We ran OFR2 on the $\mathrm{Se_{As}}$ defect in trigonal Al$_4$N$_2$PAs in P3m1, #156 (site fraction 1/4) (remark: doubtful: it includes the strain energy of another functional's geometry) and found that its ΔE$_{sub}$ is -0.19 eV.